Simulation summary

An O atom (bonded to 3 In and 1 Ga at 2.03 to 2.26 Å) in amorphous In-Ga-Zn oxide (In:Ga:Zn = 3:1:1) (defect-free, quenched sample 6) was studied in LAK on r2SCAN geometries (remark: such values missed their lab check; a learned potential made the glass), where its ¹⁷O quadrupole coupling C_Q (eQV_zz/h) equals -1.14 MHz. Within LAK on r2SCAN geometries, an O atom (neighbours Ga at 1.83 Å (which has 4 O), In at 2.15 Å (4 O), In at 2.15 Å (5 O); 2.47 Å from the defect) at interstitial H (charge -1; as H on metal; nearest metals In at 1.9 Å, In at 2.0 Å, In at 2.7 Å, In at 2.9 Å and In at 3.5 Å) in non-crystalline In–Ga–Zn oxide with [In]:[Ga]:[Zn] = 4:1:1 (remark: such values missed their lab check; a learned potential made the glass; usually not the lowest form at this charge) is found to have a ¹⁷O quadrupole coupling C_Q (eQV_zz/h) of 3.57 MHz and a quadrupolar asymmetry parameter η_Q of 0.55. An O atom (bonded to 3 Ga; 3.19 Å from the defect) at interstitial H (charge +1; as a hydroxyl; nearest metals Ga at 2.4 Å, Ga at 2.4 Å, Ga at 2.5 Å, Ga at 2.5 Å and Ga at 2.6 Å) in amorphous form of Ga2O3 was studied in LAK on r2SCAN geometries (remark: such values missed their lab check; a learned potential made the glass), where its ¹⁷O quadrupole coupling C_Q (eQV_zz/h) equals 4.70 MHz. Within r2SCAN with semicore states, an O atom (bonded to 4 Zn at 1.92 to 1.99 Å) in amorphous indium zinc oxide with an atomic In:Zn ratio of 2:1 (quenched sample no. 3, free of defects) (remark: such values missed their lab check; a learned potential made the glass; the sign means little, as η is near 1) is found to have a ¹⁷O quadrupole coupling C_Q (eQV_zz/h) of -1.06 MHz. An O atom (bonded to 3 In and 1 Zn at 2.03 to 2.34 Å) in non-crystalline In–Ga–Zn oxide with [In]:[Ga]:[Zn] = 1:3:6 (quenched sample no. 7, free of defects) was studied in LAK on r2SCAN geometries (remark: such values missed their lab check; a learned potential made the glass), where its ¹⁷O quadrupole coupling C_Q (eQV_zz/h) equals 4.08 MHz. An O atom (bonded to 1 Ga and 3 Zn; to 1 Ga and 2 Zn without the defect; 3.73 Å from the defect) at interstitial H (charge +1; as a hydroxyl; nearest metals Zn at 2.4 Å, Zn at 2.4 Å, Zn at 2.4 Å, Ga at 2.6 Å and Zn at 2.8 Å) in amorphous gallium zinc oxide with an atomic Ga:Zn ratio of 1:2 was studied in DFT-r2SCAN (remark: such values missed their lab check; a learned potential made the glass; includes a lasting rearrangement of the glass), where its ¹⁷O quadrupole coupling C_Q (eQV_zz/h) equals -2.28 MHz and its quadrupolar asymmetry parameter η_Q equals 0.51. An O atom (bonded to 1 In and 2 Ga; 3.97 Å from the defect) at interstitial H (charge -1; as H on metal; nearest metals In at 1.8 Å, In at 2.0 Å, Zn at 2.4 Å, Zn at 2.7 Å and In at 3.2 Å) in non-crystalline In–Ga–Zn oxide with [In]:[Ga]:[Zn] = 2:1:2 was studied in LAK on r2SCAN geometries (remark: such values missed their lab check; a learned potential made the glass; usually not the lowest form at this charge), where its ¹⁷O quadrupole coupling C_Q (eQV_zz/h) equals 4.70 MHz. An O atom (neighbours Zn at 2.02 Å (which has 3 O), Zn at 2.11 Å (4 O), In at 2.20 Å (5 O), In at 2.22 Å (5 O); 3.0 Å from the defect) at an O vacancy holding one H (charge +1; as H on metal; the missing O was bonded to 4 Zn; nearest metals Zn at 1.9 Å, Zn at 2.0 Å, Zn at 2.2 Å, Zn at 2.3 Å and Zn at 2.7 Å) in amorphous In-Zn oxide (In:Zn = 1:5) was studied in HSE06 on r2SCAN geometries (remark: such values missed their lab check; a learned potential made the glass), where its ¹⁷O quadrupole coupling C_Q (eQV_zz/h) equals 2.88 MHz and its quadrupolar asymmetry parameter η_Q equals 0.41. Within LAK on r2SCAN geometries, an O atom (bonded to 3 In and 1 Zn; 2.63 Å from the defect) at an O vacancy holding two H (charge 0; as two H on metals; the missing O was bonded to 2 In and 2 Zn; nearest metals Zn at 2.0 Å, In at 2.1 Å, Zn at 2.5 Å, In at 2.7 Å and In at 3.4 Å) in amorphous In-Zn oxide (In:Zn = 1:1) (remark: such values missed their lab check; a learned potential made the glass; the structure isn't a minimum in HSE06) is found to have a ¹⁷O quadrupole coupling C_Q (eQV_zz/h) of -1.42 MHz. An O atom (bonded to 2 Ga and 1 Zn at 1.81 to 1.88 Å) in amorphous gallium zinc oxide with an atomic Ga:Zn ratio of 2:1 (quenched sample no. 5, free of defects) was studied in r2SCAN with semicore states (remark: such values missed their lab check; a learned potential made the glass), where its ¹⁷O quadrupole coupling C_Q (eQV_zz/h) equals 4.08 MHz. Within DFT-r2SCAN, an O atom (bonded to 1 In and 2 Ga; 3.34 Å from the defect) (the higher in coupling of 2 such) at an O vacancy (charge 0; the missing O was bonded to 3 In and 1 Ga; nearest metals In at 1.7 Å, Ga at 2.1 Å, In at 2.3 Å, In at 2.4 Å and Ga at 3.0 Å) in amorphous In-Ga oxide (In:Ga = 1:2) (remark: such values missed their lab check; a learned potential made the glass) is found to have a ¹⁷O quadrupole coupling C_Q (eQV_zz/h) of -2.55 MHz and a quadrupolar asymmetry parameter η_Q of 0.85. An O atom (bonded to 1 In, 1 Ga and 2 Zn; to 2 In and 2 Zn without the defect; 3.76 Å from the defect) at an O vacancy holding one H (charge -1; as H on metal; the missing O was bonded to 1 In, 1 Ga and 2 Zn; nearest metals Ga at 1.7 Å, Zn at 1.9 Å, In at 2.1 Å, Zn at 2.2 Å and Zn at 3.4 Å) in amorphous phase of InGaZnO4 (270 K/ps quench) was studied in LAK on r2SCAN geometries (remark: such values missed their lab check; a learned potential made the glass; metals trap two of the electrons, and in HSE06 such forms are almost never as stable as charge +1), where its ¹⁷O quadrupole coupling C_Q (eQV_zz/h) equals 2.19 MHz.